First-principles data

- BaHfAs₂ in R-3m, (11-20) slab, 8.0 Å thick film: HISS+SOC valence band maximum below the vacuum level 3.8 eV